r2SCAN gives tetragonal ordered CdTe₀.₅Se₀.₅ (P4̄m2, tetragonal) an alloy formation enthalpy from the F4̄3m parent compounds CdTe and CdSe of 14.64 meV atom⁻¹.

WC gives cubic ordered CdTe₀.₂₅Se₀.₇₅ (P4̄3m, cubic) (remark: doubtful: it includes the strain energy of another functional's geometry) an alloy formation enthalpy from the F4̄3m parent compounds CdTe and CdSe of 10.81 meV atom⁻¹.